Simulation summary

- Mg2HgCdS4 (I-42m), Cd monovacancy (VCd): r2SCAN with HSE06 band edges (remark: further charges may be stable) zero-phonon transition energy for electron capture by the q = -1 defect 1.12 eV, Franck-Condon shift dFC for capture of an electron by a center of charge -1 0.62 eV, average phonon energy for electron capture in charge state -1 27 meV, S (Huang–Rhys, lower bound) for e⁻ capture at q = -1 22.5, classical energy barrier to non-radiative electron capture by the defect in charge state -1 0.10 eV, free-to-bound emission peak (radiative electron capture, initial q = -1) 0.50 eV
- (111) Ti6Ga2O surface (Fm-3m), outermost layer a half-occupied layer of O, subsurface Ti3Ga: r²SCAN surface energy 1.89 J/m^2